First-principles data

Crystal  Symmetry  System  Functional  Remark  Result
trigonal Sn<sub>2</sub>Ge<sub>9</sub>C  P3m1  -  SevenNet-0 (machine-learned potential)  doubtful: it relaxed to a cell whose proportions differ from the given one's by over 8%  elastic constant C44 10.87 GPa; Poisson's ratio (Hill average) 0.418; Vickers hardness (empirical estimate) 1.194 GPa; longitudinal speed of sound in a polycrystal 3.245 km/s; transverse speed of sound in a polycrystal 1.215 km/s; elastic Debye temperature 143.7 K
cubic intermetallic HfZn<sub>3</sub>  Pm-3m  on the lattice of NbZn3  PBEsol  -  elastic constant C44 105.5 GPa; Poisson's ratio (Hill average) 0.324; longitudinal speed of sound in a polycrystal 4.811 km/s; transverse speed of sound in a polycrystal 2.453 km/s; elastic Debye temperature 335.6 K
tetragonal intermetallic Pt<sub>3</sub>Ni<sub>2</sub>Ag  P4/mmm  -  PET-OMat-S (machine-learned potential)  -  elastic constant C44 71.80 GPa; Poisson's ratio (Hill average) 0.347; longitudinal speed of sound in a polycrystal 4.149 km/s; transverse speed of sound in a polycrystal 2.010 km/s; elastic Debye temperature 276.4 K
tetragonal Cs<sub>2</sub>HgGeSe<sub>4</sub>  I-42m  -  PET-OMAD-S (machine-learned potential)  -  elastic constant C44 6.35 GPa; Poisson's ratio (Hill average) 0.299; longitudinal speed of sound in a polycrystal 2.381 km/s; transverse speed of sound in a polycrystal 1.275 km/s; elastic Debye temperature 134.4 K
rhombohedral ordered Mg<sub>0.8</sub>Zn<sub>0.2</sub>Te  R3m  -  SevenNet-l3i5 (machine-learned potential)  -  elastic constant C44 10.96 GPa; Poisson's ratio (Hill average) 0.328; longitudinal speed of sound in a polycrystal 3.550 km/s; transverse speed of sound in a polycrystal 1.797 km/s; elastic Debye temperature 185.9 K
trigonal magnesium mercury zinc selenide (Mg<sub>2</sub>Hg<sub>3</sub>Zn<sub>3</sub>Se<sub>8</sub>)  P3m1  -  PBEsol  -  elastic constant C44 13.97 GPa; Poisson's ratio (Hill average) 0.358; longitudinal speed of sound in a polycrystal 3.561 km/s; transverse speed of sound in a polycrystal 1.674 km/s; elastic Debye temperature 190.1 K